B at an interstitial site in the Σ3(111)[1-10] symmetric tilt grain boundary of bcc W (one B per 0.17 nm² of grain boundary, 0 K tensile test along the boundary normal without Poisson contraction, 30-site bicrystal, smallest width 4.5 Å, boundary separation 14 Å, strain referenced to the pristine bicrystal length, tensile positive) was studied in RPBE, where its normal stress at 18% strain equals 38.2 GPa, its normal stress at 21% strain equals 40.4 GPa and its normal stress at 24% strain equals 41.3 GPa. Pb in place of Cu at a Σ5 symmetric tilt grain boundary in FCC Cu (boundary plane (310), tilt axis [001]) (one Pb per 0.20 nm² of grain boundary, 0 K tensile test along the boundary normal without Poisson contraction, 40-site bicrystal, smallest width 3.6 Å, boundary separation 12 Å, strain referenced to the pristine bicrystal length, tensile positive) was studied in r2SCAN, where its normal stress at 0% strain equals -7.3 GPa, its normal stress at 3% strain equals -1.7 GPa, its normal stress at 6% strain equals 3.0 GPa, its normal stress at 9% strain equals 6.6 GPa, its normal stress at 12% strain equals 9.2 GPa and its normal stress at 15% strain equals 11.0 GPa. interstitial B at the Σ5 (310)[001] symmetric tilt grain boundary in bcc Mo (one B per 0.31 nm² of grain boundary, 0 K tensile test along the boundary normal without Poisson contraction, 52-site bicrystal, smallest width 5.2 Å, boundary separation 13 Å, strain referenced to the pristine bicrystal length, tensile positive) was studied in RPBE, where its normal stress at 0% strain equals -4.1 GPa, its normal stress at 3% strain equals 7.4 GPa, its normal stress at 6% strain equals 16.6 GPa, its normal stress at 9% strain equals 23.6 GPa, its normal stress at 12% strain equals 26.8 GPa and its normal stress at 15% strain equals 28.6 GPa.